With r²SCAN, we obtain for a Cl-for-O substitution in monoclinic zirconium dioxide (P21/c) (net charge +3, at the O lattice position having 3 Zr atoms 2.05 to 2.16 Å away) (remark: such values missed their lab check; metastable, as the same atoms form a lower defect) an initial-state chemical shift of the oxygen 1s binding energy for one atom 2.1 Å from the centre of the defect, referenced to the perfect lattice of 2.58 eV, an initial-state chemical shift of the oxygen 1s binding energy for one atom 2.3 Å from the centre of the defect, referenced to the perfect lattice of 1.44 eV, a mean initial-state O 1s binding energy shift of 2 atoms at 2.7 Å from the defect centre, relative to the pristine crystal of 0.83 eV, an initial-state chemical shift of the oxygen 1s binding energy for one atom 2.8 Å from the centre of the defect, referenced to the perfect lattice of 0.55 eV, an initial-state O 1s core-level binding-energy shift relative to the perfect crystal (single atom 2.9 Å from the defect center, lower value of the 2 inequivalent sites at that distance) of 0.55 eV and an initial-state ΔE_B(O 1s) w.r.t. perfect crystal (one atom at r = 2.9 Å from defect center, higher-valued of 2 site types at this r) of 0.65 eV. With r²SCAN, we obtain for a complex of interstitial O and a La-for-Al substitution in corundum (aluminum oxide) (defect charge of -2) (remark: such values missed their lab check) an initial-state chemical shift of the oxygen 1s binding energy for one atom 3.8 Å from the centre of the defect, referenced to the perfect lattice of -1.96 eV, an initial-state chemical shift of the oxygen 1s binding energy for one atom 4.0 Å from the centre of the defect, referenced to the perfect lattice of -1.09 eV, an initial-state chemical shift of the oxygen 1s binding energy for one atom 4.3 Å from the centre of the defect, referenced to the perfect lattice of -0.77 eV, an initial-state chemical shift of the oxygen 1s binding energy for one atom 5.0 Å from the centre of the defect, referenced to the perfect lattice of -0.82 eV and an initial-state chemical shift of the oxygen 1s binding energy for one atom 5.5 Å from the centre of the defect, referenced to the perfect lattice of -1.01 eV. With r²SCAN, we obtain for a complex of H at an interstitial site and a Sc-for-Hf substitution in monoclinic hafnia (P21/c) (defect charge of 0) (remark: such values missed their lab check) an initial-state O 1s core-level binding energy shift relative to pristine bulk for an atom 3.1 Å from the defect center (3rd highest value among 3 inequivalent site types at that distance) of -0.15 eV, an initial-state O 1s core-level binding energy shift relative to the pristine crystal for an atom 3.1 Å from the defect center (2nd highest value among 3 inequivalent site types at that distance) of 0.01 eV, an oxygen 1s initial-state core-level shift (CLS) in binding energy with respect to the pristine crystal, for the one atom with the highest value among 3 inequivalent types 3.1 Å from the center of the defect of 0.07 eV, an initial-state chemical shift of the oxygen 1s binding energy for one atom 3.5 Å from the centre of the defect, referenced to the perfect lattice of 0.03 eV, an initial-state chemical shift of the oxygen 1s binding energy for one atom 3.7 Å from the centre of the defect, referenced to the perfect lattice of 0.05 eV and an initial-state chemical shift of the oxygen 1s binding energy for one atom 5.3 Å from the centre of the defect, referenced to the perfect lattice of 0.18 eV. With r²SCAN, we obtain for a complex of a Ga-for-Mg substitution and a F-for-O substitution in B1 magnesium oxide (defect charge of 0) (remark: such values missed their lab check) a mean initial-state O 1s binding energy shift of 4 atoms at 2.6 Å from the defect centre, relative to the pristine crystal of -0.27 eV, an initial-state chemical shift of the oxygen 1s binding energy for one atom 3.4 Å from the centre of the defect, referenced to the perfect lattice of 0.43 eV and a mean initial-state O 1s binding energy shift of 4 atoms at 3.6 Å from the defect centre, relative to the pristine crystal of -0.01 eV. Calculations on a complex of interstitial O and a Si-for-La substitution in hexagonal lanthana (P-3m1) (net charge -1, at the O lattice position having 4 La atoms 2.37 to 2.45 Å away) with r²SCAN (remark: such values missed their lab check) yield an initial-state chemical shift of the oxygen 1s binding energy for one atom 5.2 Å from the centre of the defect, referenced to the perfect lattice of -0.31 eV. Calculations on a complex of H at an interstitial site and an Al-for-Y substitution in cubic yttria (net charge +1, at the Y lattice position having 6 O atoms 2.25 to 2.33 Å away) with r²SCAN (remark: such values missed their lab check) yield a mean initial-state O 1s binding energy shift of 2 atoms at 3.8 Å from the defect centre, relative to the pristine crystal of 0.28 eV and an initial-state chemical shift of the oxygen 1s binding energy for one atom 4.3 Å from the centre of the defect, referenced to the perfect lattice of 0.23 eV. Calculations on a complex of a Ge-for-Ga substitution and a Be-for-Ga substitution in β-gallium(III) oxide (C2/m) (net charge 0, at the Ga lattice position having 4 O atoms 1.84 to 1.87 Å away) with r²SCAN (remark: such values missed their lab check) yield an initial-state chemical shift of the oxygen 1s binding energy for one atom 0.9 Å from the centre of the defect, referenced to the perfect lattice of 0.20 eV, an initial-state chemical shift of the oxygen 1s binding energy for one atom 2.2 Å from the centre of the defect, referenced to the perfect lattice of -0.71 eV, an initial-state chemical shift of the oxygen 1s binding energy for one atom 2.3 Å from the centre of the defect, referenced to the perfect lattice of -0.66 eV, an initial-state O 1s core-level binding-energy shift relative to the perfect crystal (single atom 2.4 Å from the defect center, lower value of the 2 inequivalent sites at that distance) of 0.45 eV, an initial-state ΔE_B(O 1s) w.r.t. perfect crystal (one atom at r = 2.4 Å from defect center, higher-valued of 2 site types at this r) of 0.68 eV and an initial-state chemical shift of the oxygen 1s binding energy for one atom 3.0 Å from the centre of the defect, referenced to the perfect lattice of -0.66 eV. With r²SCAN, we obtain for a complex of a Mo-for-In substitution and a Mg-for-In substitution in bixbyite indium(III) oxide (Ia-3) (defect charge +2, sites: In (6 × O at 2.18 Å) and In (6 × O at 2.13–2.23 Å)) (remark: such values missed their lab check) an initial-state chemical shift of the oxygen 1s binding energy for one atom 1.3 Å from the centre of the defect, referenced to the perfect lattice of 0.90 eV, an initial-state chemical shift of the oxygen 1s binding energy for one atom 1.4 Å from the centre of the defect, referenced to the perfect lattice of 1.89 eV, an initial-state chemical shift of the oxygen 1s binding energy for one atom 2.5 Å from the centre of the defect, referenced to the perfect lattice of 0.31 eV, an initial-state O 1s core-level binding-energy shift relative to the perfect crystal (single atom 2.7 Å from the defect center, lower value of the 2 inequivalent sites at that distance) of 0.24 eV, an initial-state ΔE_B(O 1s) w.r.t. perfect crystal (one atom at r = 2.7 Å from defect center, higher-valued of 2 site types at this r) of 1.76 eV and an initial-state chemical shift of the oxygen 1s binding energy for one atom 2.8 Å from the centre of the defect, referenced to the perfect lattice of 1.04 eV.